Computed values

* Pt₂S₄Te₂V (C2/m, No. 12): r2SCAN+rVV10 computed energy gap 0.00 eV
* S₁₁SeTa₄ (Pm, No. 6): SG4 computed energy gap 0.00 eV
* BiCl₆Cs₂Li (Fm3̄m, No. 225): r2SCAN computed energy gap 4.02 eV
* Ba₂LaO₆Ta (P2₁/c, No. 14), (010) biaxial strain, ε = +1.2%: PBEsol computed energy gap 3.56 eV